DFT results

| compound | space group | system | method | remark | result |
|---|---|---|---|---|---|
| Si3Ge (P-4m2) with In on 2.08% of the Si sites (7.5×10²⁰ cm⁻³) | - | ordered alloy, periodic array of neutral dopants, site beside 2 Si and 2 Ge, at the undoped r2SCAN lattice, site symmetry mm2, no spin-orbit coupling | HSE06 on r2SCAN geometries | not checked against measurements; another form is close in energy, and other methods may prefer it | Fermi level depth below the valence band maximum (undoped host, rigid-band approximation, same hole concentration) 0.277 eV; rigid-band density of states at the Fermi level of the undoped host at the same hole concentration 4.4e+21 per eV per cm³ |
| LiRhAl2 | Fm-3m | r2SCAN structure | LAK + Boltzmann transport with a constant mean free path | the same calculation in r2SCAN missed its lab check | normal Hall coefficient at 295 K (low field, negative for n-type conduction) 0.594 ×10⁻¹⁰ m³/C |
| atomic I adsorbed on Si-terminated tetragonal MoSi2(112) precovered with 14.5 O per nm² | - | 1.24 nm² cell | rev-vdW-DF2 | the surface itself rearranges; the layer has a lower arrangement that the search missed; may include a further rebuilding of the surface | net Bader charge of the adsorbate -0.50 e; adsorption-induced work function shift Δφ -0.20 eV; highest harmonic wavenumber of the adsorbate 164 cm^-1 |
| VSi2 | P6222 | Ni incorporated on the vanadium sublattice (Ni_V) | LAK + defect scattering theory | not checked against measurements; only the initial slope, as a whole at.% may add far less | average residual resistivity per at.% over crystal directions, dilute limit 79.0 μΩ cm per at.% |
| 4H-SiC | P63mc | interstitial Rh, net spin 1 μB at charge +2 and 2 μB at charge +1 | DD-r2SCAN | the spin is unsure; such values missed their lab check | lattice relaxation energy in charge state +2, starting from the relaxed structure of charge state +1 0.46 eV; HR factor, q = +2, starting at the q = +1 geometry 8.4; ħω_eff, charge state q = +2, along the +2/+1 configuration coordinate 48 meV; lattice relaxation energy in charge state +1, starting from the relaxed structure of charge state +2 0.43 eV; HR factor, q = +1, starting at the q = +2 geometry 8.3; ħω_eff, charge state q = +1, along the +2/+1 configuration coordinate 45 meV |
| SiMe3(NEt2) adsorbed on bare Cu2O(111) | - | coverage 0.81 per nm², intact | rev-vdW-DF2//r2SCAN+rVV10 | not checked against measurements; the surface is metastable, as it has a lower form | E_ads (negative for stable adsorption) -1.33 eV |
| ZrN | Fm-3m | free-standing 1.37 nm thick (100) film, 6 atomic layers, 300 K, current along [001] | PBEsol + non-self-consistent spin-orbit coupling on rescaled r2SCAN geometries | not checked against measurements | ballistic-limit G/W (chemical potential shift Δμ = -0.2 eV) 15.2 G₀/nm; ballistic-limit G/W (chemical potential shift Δμ = -0.1 eV) 15.3 G₀/nm; ballistic-limit G/W (chemical potential shift Δμ = +0.1 eV) 15.3 G₀/nm; ballistic-limit G/W (chemical potential shift Δμ = +0.2 eV) 16.0 G₀/nm |
| Σ43 (761)[-111] symmetric tilt grain boundary in fcc Cu | - | - | DFT (r2SCAN) | not checked against measurements | work of separation, W_sep 3.03 J m⁻² |